Computed values

neutral Ca atom interacting with a neutral Ga atom in vacuum, lowest electronic state found, unrestricted calculation
functional: scalar-relativistic r2SCAN
expectation value of S² at a separation of 1.8 Å: 3.76
expectation value of S² at a separation of 2 Å: 3.75
expectation value of S² at a separation of 2.2 Å: 3.75
expectation value of S² at a separation of 2.4 Å: 3.75
expectation value of S² at a separation of 2.6 Å: 3.75

neutral Ti atom interacting with a neutral Zr atom in vacuum, lowest electronic state found, unrestricted calculation
functional: scalar-relativistic r2SCAN
expectation value of S² at a separation of 2 Å: 2.01

an isolated pair of neutral He and Br atoms, lowest electronic state found, spin-unrestricted
functional: scalar-relativistic r2SCAN
expectation value of S² at a separation of 0.07 Å: 0.75
expectation value of S² at a separation of 0.1 Å: 0.75
expectation value of S² at a separation of 0.125 Å: 0.75
expectation value of S² at a separation of 0.15 Å: 0.75
expectation value of S² at a separation of 0.2 Å: 0.75
expectation value of S² at a separation of 0.25 Å: 0.75

neutral Hg atom interacting with a neutral Pb atom in vacuum, lowest electronic state found, unrestricted calculation
functional: scalar-relativistic r2SCAN
expectation value of S² at a separation of 0.45 Å: 0.00
expectation value of S² at a separation of 0.5 Å: 0.00
expectation value of S² at a separation of 0.6 Å: 3.01
expectation value of S² at a separation of 0.7 Å: 0.00
expectation value of S² at a separation of 0.8 Å: 0.00
expectation value of S² at a separation of 0.9 Å: 0.00

an isolated pair of neutral N and Xe atoms, lowest electronic state found, spin-unrestricted
functional: scalar-relativistic r2SCAN
expectation value of S² at a separation of 0.5 Å: 0.76
expectation value of S² at a separation of 0.6 Å: 0.76
expectation value of S² at a separation of 0.7 Å: 0.75
expectation value of S² at a separation of 0.8 Å: 0.75
expectation value of S² at a separation of 0.9 Å: 0.75
expectation value of S² at a separation of 1 Å: 0.75

neutral Cd atom interacting with a neutral Sn atom in vacuum, lowest electronic state found, unrestricted calculation
functional: scalar-relativistic r2SCAN
expectation value of S² at a separation of 2.4 Å: 2.01
expectation value of S² at a separation of 2.6 Å: 2.02

neutral P atom interacting with a neutral Bi atom in vacuum, lowest electronic state found, unrestricted calculation
functional: scalar-relativistic r2SCAN
expectation value of S² at a separation of 1.3 Å: 0.00
expectation value of S² at a separation of 1.4 Å: 0.00
expectation value of S² at a separation of 1.5 Å: 0.00
expectation value of S² at a separation of 1.6 Å: 0.00
expectation value of S² at a separation of 1.8 Å: 0.00
expectation value of S² at a separation of 2 Å: 0.00

neutral B atom interacting with a neutral Sr atom in vacuum, lowest electronic state found, unrestricted calculation
functional: scalar-relativistic r2SCAN
expectation value of S² at a separation of 0.9 Å: 0.76
expectation value of S² at a separation of 1 Å: 0.76
expectation value of S² at a separation of 1.1 Å: 0.76
expectation value of S² at a separation of 1.2 Å: 0.76
expectation value of S² at a separation of 1.3 Å: 0.77
expectation value of S² at a separation of 1.4 Å: 0.77

neutral Sb atom interacting with a neutral Xe atom in vacuum, lowest electronic state found, unrestricted calculation
functional: scalar-relativistic r2SCAN
expectation value of S² at a separation of 1.4 Å: 0.76
expectation value of S² at a separation of 1.5 Å: 0.76
expectation value of S² at a separation of 1.6 Å: 0.76
expectation value of S² at a separation of 1.8 Å: 0.76
expectation value of S² at a separation of 2 Å: 0.76
expectation value of S² at a separation of 2.2 Å: 0.76

neutral Ca atom interacting with a neutral Mo atom in vacuum, lowest electronic state found, unrestricted calculation
functional: scalar-relativistic r2SCAN
expectation value of S² at a separation of 1.2 Å: 2.01
expectation value of S² at a separation of 1.3 Å: 1.00
expectation value of S² at a separation of 1.4 Å: 1.00
expectation value of S² at a separation of 1.5 Å: 1.00
expectation value of S² at a separation of 1.6 Å: 1.00
expectation value of S² at a separation of 1.8 Å: 1.01

neutral Ti atom interacting with a neutral Os atom in vacuum, lowest electronic state found, unrestricted calculation
functional: scalar-relativistic r2SCAN
expectation value of S² at a separation of 1.3 Å: 0.00
expectation value of S² at a separation of 1.4 Å: 0.00
expectation value of S² at a separation of 1.5 Å: 0.00
expectation value of S² at a separation of 1.6 Å: 0.00
expectation value of S² at a separation of 1.8 Å: 0.00

neutral Sb atom interacting with a neutral Au atom in vacuum, lowest electronic state found, unrestricted calculation
functional: scalar-relativistic r2SCAN
expectation value of S² at a separation of 1.5 Å: 2.01
expectation value of S² at a separation of 1.6 Å: 2.01
expectation value of S² at a separation of 1.8 Å: 2.01
expectation value of S² at a separation of 2 Å: 2.01
expectation value of S² at a separation of 2.2 Å: 2.01
expectation value of S² at a separation of 2.4 Å: 2.01